monoclinic Bi₂MgO₄ [P2₁/c] by r2SCAN+rVV10 => shear modulus 24 GPa, Young's modulus 62 GPa
orthorhombic Co₃Sb [Cmcm] by r2SCAN meta-GGA => shear modulus 54 GPa, Young's modulus 143 GPa
rhombohedral Mg₄N₂S [R3̄m] by r2SCAN+rVV10 => shear modulus 45 GPa, Young's modulus 116 GPa
NaLi3Mg4Sb4 [P-43m] by r2SCAN+rVV10 => shear modulus 28 GPa, Young's modulus 68 GPa